Simulation summary

PBE run on MoWS₂Se₂ (space group P6̄m2), neutral S_Mo, 24-atom cell, from the pure elements (remark: doubtful: it includes the strain energy of another functional's geometry) finished: formation energy = 5.4 eV
PBE+D3 run on SeS2 (space group C2), neutral Li interstitial, 24-atom cell, Se-rich (remark: doubtful: it includes the strain energy of another functional's geometry) finished: formation energy = -0.7 eV
PBEsol run on CuMgSb (space group I4̄m2), neutral Va_Sb, under -1.5% of biaxial strain in the (001) plane, 24-atom cell, from the pure elements finished: formation energy = 2.6 eV
LDA run on W₃Nb₂ (space group I4/mmm), neutral Va_W (next to 4 Nb and 4 W), 25-atom cell, W-rich (remark: doubtful: it includes the strain energy of another functional's geometry) finished: formation energy = 4.0 eV
PBE run on SnSiGe₂ (space group P4̄m2), neutral Siᵢ, 32-atom cell, from the pure elements finished: formation energy = 2.9 eV
PET-OMat-S (machine-learned potential) run on half-Heusler FeNbSb, neutral Va_Sb, 24-atom cell, from the pure elements finished: formation energy = 5.0 eV
PBEsol run on Zr₂PbMgS₆ (space group Pm), neutral Pbᵢ, 30-atom cell, from the pure elements finished: formation energy = 0.2 eV
MACE-MPA-0 (machine-learned potential) run on GaBAs₂ (space group R3m), neutral As_Ga, 28-atom cell, from the pure elements finished: formation energy = 1.0 eV
LDA run on Sb₄S₃Te₃ (space group P1̄), neutral Va_Sb (site 2 of 2), 30-atom cell, from the pure elements finished: formation energy = 1.5 eV
PBE run on Hf2SSe2Te (space group P3m1), neutral Te vacancy, under +1.2% of biaxial strain in the (0001) plane (on the ordered crystal's own axes), 24-atom cell, from the pure elements (remark: doubtful: it includes the strain energy of another functional's geometry) finished: formation energy = 2.7 eV
vdW-DF-cx run on AlGa₃N₄ (space group P3m1), neutral Liᵢ, under +3% of biaxial strain in the (0001) plane, 32-atom cell, from the pure elements (remark: doubtful: it includes the strain energy of another functional's geometry) finished: formation energy = 2.5 eV
PET-OMat-S (machine-learned potential) run on Bi₃SbTe₆, neutral Sb_Bi (site 3 of 3) in a sheet, 20-atom cell, from the pure elements finished: formation energy = 0.2 eV